DFT results

SnGa₂Mg₃O₈ (space group Cm, #8), V_O⁰ (site 2 of 8), 28-atom cell, from the pure elements; PBEsol; formation energy 4.57 eV
ThSrK₂Se₄ (space group P2/m, #10), Oᵢ⁰, 32-atom cell, from the pure elements; r2SCAN+D3(BJ)-ATM; formation energy -1.37 eV
FeSr₃N₃ (space group P6₃/m, #176), V_N⁰, 28-atom cell, from the pure elements; PBEsol; formation energy 2.50 eV
Rh₆LaSi₃Sb (space group P6̄m2, #187), V_Si⁰, 33-atom cell, from the pure elements; PET-OMat-S (machine-learned potential); formation energy 3.18 eV
Al₃NiHf₂ (space group P6₃/mmc, #194), Al_Ni⁰, 36-atom cell, from the pure elements; AM05 (remark: doubtful: it includes the strain energy of another functional's geometry); formation energy 0.36 eV
Ti₆Na₂O₁₃ (space group C2/m, #12), V_O⁰ (site 2 of 7), 42-atom cell, from the pure elements; vdW-DF2 (remark: doubtful: it includes the strain energy of another functional's geometry); formation energy 5.94 eV
ordered Ta₀.₅Nb₀.₅C (space group P31m, #157), V_Nb⁰ (3-fold site), 36-atom cell, from the pure elements; PET-MAD-S 1.6 (machine-learned potential); formation energy 4.24 eV
UPTe (space group I4/mmm, #139), P_Te⁰, 30-atom cell, from the pure elements; PBEsol; formation energy 0.22 eV
CdPb₃SeTe₃ (space group Pmmm, #47), V_Pb⁰ (site 2 of 2), 32-atom cell, from the pure elements; SevenNet-0 (machine-learned potential); formation energy 1.20 eV
CdYCsBr₆ (space group P312, #149), Csᵢ⁰, 27-atom cell, from the pure elements; optPBE-vdW (remark: doubtful: it includes the strain energy of another functional's geometry); formation energy -1.31 eV
PdCo₁₃ (space group Cm, #8), V_Co⁰ (site 3 of 13), 42-atom cell, Pd-rich; MACE-MPA-0 (machine-learned potential); formation energy 1.85 eV
GaZn₃Ba (space group I4mm, #107), V_Zn⁰ (4-fold site), 25-atom cell, from the pure elements; HSE06 (remark: doubtful: it includes the strain energy of another functional's geometry); formation energy 0.63 eV
HfAu₃NaTe₄ (space group P4̄3m, #215), V_Te⁰, 36-atom cell, from the pure elements; PBEsol (remark: doubtful: two programs disagree under PBEsol); formation energy 2.31 eV
AgCu7 (space group Cmmm), neutral Ag-on-Cu antisite (site 3 of 3), 32-atom cell, Cu-rich; r2SCAN+SOC (remark: doubtful: it includes the strain energy of another functional's geometry); formation energy -0.05 eV
Co₈NbMg₃ (space group P3m1, #156), V_Mg⁰ (next to 12 Co, 1 Mg and 3 Nb), 36-atom cell, from the pure elements; PBEsol; formation energy 2.51 eV
ZnCdGeO₄ (space group Cm, #8), Fᵢ⁰, 28-atom cell, from the pure elements; SevenNet-l3i5 (machine-learned potential); formation energy -0.83 eV
Rh3Zn2Al (space group Cmmm), neutral Zn vacancy (site 3 of 3), 36-atom cell, from the pure elements; HSE06 (remark: doubtful: it includes the strain energy of another functional's geometry); formation energy 3.26 eV
Cu₅Pt₅Y₂ (space group Pmmm, #47), Y_Pt⁰ (next to 4 Cu, 5 Pt and 3 Y), 24-atom cell, from the pure elements; r2SCAN; formation energy 0.76 eV
Cu₂Ca₃O₅ (space group Immm, #71), Oᵢ⁰, 50-atom cell, from the pure elements; r2SCAN+rVV10; formation energy 0.31 eV
CaMg2Ti2O7 (space group Imm2), neutral O vacancy (site 4 of 4), 24-atom cell, from the pure elements; SevenNet-0 (machine-learned potential); formation energy 5.50 eV
Au6Ag2Ge (space group Cmmm), neutral Au-on-Ag antisite, 27-atom cell, from the pure elements; optB88-vdW (remark: doubtful: it includes the strain energy of another functional's geometry); formation energy 0.09 eV
Sr2NiGe2 (space group C2/m), neutral Ni vacancy, 30-atom cell, from the pure elements; r2SCAN+rVV10; formation energy 1.03 eV
TaW8Mo3 (space group C2/m), neutral Ta-on-Mo antisite (next to 2 Mo and 6 W), 36-atom cell, from the pure elements; r2SCAN+SOC (remark: doubtful: it includes the strain energy of another functional's geometry); formation energy -0.47 eV
Al₄Ag₂MoNb (space group Pmm2, #25), V_Al⁰ (site 4 of 4), 32-atom cell, from the pure elements; r2SCAN; formation energy 2.92 eV
VWCr2 (space group Fm-3m), neutral V vacancy, 32-atom cell, from the pure elements; LDA (remark: doubtful: it includes the strain energy of another functional's geometry); formation energy 4.69 eV
SnGaMg₆ (space group P4/mmm, #123), V_Mg⁰ (next to 4 Ga and 8 Mg), 32-atom cell, from the pure elements; HSE06 (remark: doubtful: it includes the strain energy of another functional's geometry); formation energy 0.62 eV
Nb5W (space group Cmmm), neutral W-on-Nb antisite (next to 8 Nb), 24-atom cell, Nb-rich; MACE-MPA-0 (machine-learned potential); formation energy -0.01 eV
Pt₄MgCa₂Ge₃ (space group C222, #21), V_Pt⁰ (site 2 of 3), 30-atom cell, from the pure elements; MACE-MPA-0 (machine-learned potential) (remark: doubtful); formation energy 1.29 eV
BiSnCu (space group F4̄3m, #216), Bi_Cu⁰, 24-atom cell, from the pure elements; vdW-DF2; formation energy 0.61 eV
Sn₂Pb₃SSe₄ (space group I4/mmm, #139), Se_Pb⁰ (next to 6 Se), 30-atom cell, from the pure elements; r2SCAN+rVV10; formation energy 2.40 eV
GaIn₄P₂Sb₃ (space group P1, #1), V_P⁰ (next to 4 In), 30-atom cell, from the pure elements; HSE06 (remark: doubtful: it includes the strain energy of another functional's geometry); formation energy 2.66 eV
W₅Nb₃ (space group Im3̄m, #229), V_W⁰ (next to 8 W), 32-atom cell, Nb-rich; MACE-MPA-0 (machine-learned potential); formation energy 4.51 eV